Relaxed structures from a DFT study of an ordered monolayer of the carboxylic acid C12H24O3 (R-COOH → RCOO* + H*, R = 11-hydroxyundecyl, H* on a surface anion) on bare rutile SnO2(110)

They can include metastable forms, forms that only their symmetry keeps from distorting, and reference structures, such as a clean host or a free molecule. Many lattices were held, and may come from another functional. Learned potentials proposed many of the starting structures, and made any amorphous part.

A slab (12 C, 24 H, 35 O and 16 Sn atoms), relaxed in rev-vdW-DF2 with the first 24 atoms held:
87
Lattice="-6.4663 3.6658 0 -5.2423 -3.6658 0 0 0 48" pbc="T T F"
O -7.167 -0.917 1
O -4.546 0.916 1
Sn -5.856 0 2.164
Sn -3.235 1.833 2.164
O -4.648 -1.729 2.285
O -9.686 -0.105 2.286
O -2.027 0.104 2.285
O -7.065 1.728 2.286
Sn -2.623 -1.833 2.57
Sn -0.002 0 2.57
O -7.167 -0.917 3.616
O -4.546 0.916 3.616
O -2.624 -1.833 4.556
O -0.003 0 4.556
Sn -7.167 -0.917 5.634
Sn -4.546 0.916 5.634
O -5.103 -1.077 5.745
O -9.231 -0.756 5.744
O -2.482 0.756 5.745
O -6.61 1.077 5.744
Sn -3.934 -2.749 5.898
Sn -1.313 -0.916 5.898
O -2.623 -1.833 7.166
O -0.002 0 7.166
O -7.181 -0.911 7.77
O -4.536 0.914 7.771
Sn -8.475 -1.832 9.113
Sn -5.859 -0.004 9.074
Sn -2.623 -1.834 9.235
O -4.684 -1.69 9.179
O -9.659 -0.158 9.187
O -2.053 0.156 9.181
O -7.027 1.688 9.195
Sn -0.002 0.001 9.276
O -4.557 0.886 10.437
O -7.147 -0.902 10.452
O -2.631 -1.828 11.261
O -5.249 -3.658 11.365
O -9.238 -0.766 12.427
Sn -7.194 -0.912 12.537
O -2.466 0.753 12.467
Sn -4.521 0.9 12.495
Sn -3.895 -2.724 12.668
O -5.142 -1.068 12.713
O -6.566 1.048 12.706
Sn -7.809 2.708 12.653
O -9.073 1.819 13.941
O -6.449 3.63 14.045
O -4.244 1.245 14.616
H -5.99 2.958 14.597
O -7.477 -1.317 14.682
C -3.108 1.541 15.156
H -3.892 -0.874 15.759
H -1.715 0.494 16.324
C -2.766 0.817 16.443
C -3.686 -0.375 16.718
H -10.622 0.611 16.756
H -4.66 -0.02 17.1
H -2.758 1.552 17.27
H -8.576 1.924 17.276
C -3.094 -1.416 17.666
C -4.015 -2.634 17.772
H -5.8 1.974 17.756
H -5.02 -2.304 18.1
H -8.976 -0.394 18.383
H -2.907 -0.995 18.673
C -9.981 -0.064 18.71
H -6.377 -0.268 18.79
C -5.684 2.402 18.773
H -6.695 2.74 19.072
H -4.236 0.923 19.413
H -6.817 -2.567 19.67
H -9.839 0.355 19.726
C -5.228 1.3 19.729
C -6.215 0.136 19.809
H -7.194 0.517 20.153
H -4.755 -1.346 20.414
C -6.727 -2.186 20.704
C -5.759 -1.001 20.727
H -5.086 1.729 20.742
H -7.735 -1.841 21.001
H -0.043 -0.009 21.344
O -1.89 -0.839 21.447
C -1.06 0.327 21.604
H -2.808 -0.594 21.671
H -5.659 -0.619 21.762
H -6.283 -3.017 22.664

A slab (12 C, 24 H, 35 O and 16 Sn atoms), relaxed in rev-vdW-DF2 with the first 24 atoms held:
87
Lattice="5.2423 3.6658 0 -3.8451 5.4987 0 0 0 48" pbc="T T F"
O 0.697 4.582 1
O 3.318 6.415 1
Sn -0.614 3.666 2.164
Sn 2.007 5.498 2.164
O 0.594 1.937 2.285
O 3.216 3.77 2.285
O -1.823 5.394 2.286
O 0.799 7.226 2.286
Sn 2.619 1.833 2.57
Sn 5.24 3.666 2.57
O 0.697 4.582 3.616
O 3.318 6.415 3.616
O 2.619 1.833 4.556
O 5.24 3.666 4.556
Sn 0.696 4.582 5.634
Sn 3.317 6.415 5.634
O 0.139 2.589 5.745
O 2.76 4.421 5.745
O -1.367 4.743 5.744
O 1.254 6.576 5.744
Sn 1.308 0.917 5.898
Sn 3.93 2.749 5.898
O 2.619 1.833 7.166
O 5.24 3.666 7.166
O 0.698 4.601 7.772
O 3.297 6.421 7.766
O 0.553 1.983 9.142
Sn -0.618 3.668 9.064
Sn 2.001 5.502 9.113
Sn 2.609 1.839 9.238
O 3.187 3.824 9.189
O -1.796 5.347 9.193
O 0.83 7.19 9.22
Sn -0.003 0.01 9.279
O -1.891 2.748 10.429
O 0.685 4.54 10.45
O 2.545 1.871 11.265
O 0.002 0.069 11.37
O 1.235 6.583 12.351
O 2.764 4.449 12.524
Sn 0.693 4.594 12.528
Sn 3.285 6.428 12.484
Sn 3.885 2.733 12.622
Sn 1.342 0.971 12.714
O -1.37 4.723 12.681
O 0.081 2.622 12.777
O -1.177 7.338 13.951
O 1.397 9.126 14.045
O 0.998 4.892 14.647
O 2.752 6.383 14.622
H 1.87 8.453 14.585
C 1.849 5.669 15.2
H 4.313 4.7 16.335
C 1.75 5.804 16.703
H -1.725 3.363 16.91
H 0.996 6.599 16.877
H 1.309 4.872 17.091
H -2.388 5.675 17.344
C 4.082 4.993 17.376
C 3.071 6.141 17.39
H 0.631 2.521 17.552
H 3.629 4.105 17.863
C 0.124 1.71 18.11
C -2.741 6.057 18.323
H 2.858 6.423 18.435
H -0.957 7.237 18.636
H -0.296 4.784 18.658
H -3.27 5.215 18.813
H -0.137 2.132 19.1
C -1.545 6.47 19.182
H 1.917 4.231 19.617
C -0.624 5.315 19.57
H 1.088 6.606 19.82
H 1.925 1.467 20.097
H -1.191 4.57 20.163
C 0.601 5.771 20.362
H 4.175 3.664 20.453
C 1.63 4.665 20.594
H 3.318 6.018 20.745
H 1.169 3.84 21.169
C 2.884 5.171 21.308
H 0.28 6.19 21.334
C 3.95 4.101 21.447
O -0.114 1.046 22.005
H 3.589 3.282 22.099
H -3.308 5.845 22.197
H 2.627 5.557 22.311
